Computed values

- VNiB (Pnma): DFT-r2SCAN B_0 280 GPa
- AgTe₅ (Cmcm): r2SCAN+D4 B_0 50 GPa
- ordered Sc₀.₂₅Al₀.₇₅N (Pmn2₁): DFT-r2SCAN B_0 191 GPa
- ZrMoO₄ (I4₁/amd): r2SCAN+U B_0 271 GPa
- Cu₃MgCdIn₃Si₄S₁₆ (Pc): DFT-r2SCAN B_0 39 GPa
- Rb₄Y₂CdHfO₈ (Cmce): r2SCAN+rVV10 B_0 94 GPa
- germanium arsenide (C2/m): DFT-r2SCAN B_0 23 GPa
- CaAuAs (P6₃/mmc): DFT-r2SCAN B_0 69 GPa
- Sr₃HfTiGeO₉ (P3m1): DFT-r2SCAN B_0 184 GPa
- Lu₄Mn₄B₁₃C₃ (Pm): DFT-r2SCAN B_0 211 GPa
- Ta5Ge3B (P63/mcm): DFT-r2SCAN B_0 218 GPa
- Cr5Se8 (C2/m): DFT-r2SCAN B_0 42 GPa